| compound | case | method | remark | result |
|---|---|---|---|---|
| H-covered Si(111) | reaction SnCl4(g) + H* → SnCl3* + HCl(g) (exchange with a surface group; the two bonds swap partners) at a surface Si atom, 1.15 nm² cell | HSE06-D3(BJ)//r2SCAN+rVV10 | not checked against measurements | E_ads before reaction (negative = bound) -0.49 eV |
| 4H-SiC(0001), with one H on each top Si atom | reaction Si-H* + Hf(NMe2)4 → Si-Hf(NMe2)3* + HNMe2 (ligand exchange on a hydrogen-ended surface), periodic surface cell, 0.98 nm² | ωB97M-V//r2SCAN+rVV10 | not checked against measurements; on the hexagonally stacked one of this polytype's two terraces | reactant adsorption energy (negative if bound) -0.75 eV; energy change on going from the separated reactants to the separated products 0.16 eV |
| Si(001)-(2×1) with spectator H adatoms and a single Ge atom in the closest equivalent top-layer site without a direct bond to the reaction site | reaction SiHCl3(g) → SiHCl2* + Cl* (dissociative adsorption) at the two atoms of one dimer (bare Si and bare Si), periodic surface cell, 2.36 nm² | HSE06-D3(BJ)//r2SCAN+rVV10 with a ωB97M-V cluster correction | not checked against measurements | reactant adsorption energy (negative if bound) -0.50 eV; E(product) − E(separated reactants) -2.54 eV |
| NH2/NH-terminated β-Si3N4(0001) (6.0 NH2/nm², 6.0 NH/nm²) | etch step (*N)2(*NH)TiF + H2O(g) → (*N)2TiF(OH)···*NH2 (H2O adding across the Ti-N back bond (to *NH); Ti in place of the reacting Si atom), supercell cross-section 1.50 nm² | RPBE//r2SCAN+rVV10 | not checked against measurements | E_ads of the reactant (negative if bound) -0.26 eV; energy change on forming the product from the separated reactants 0.27 eV |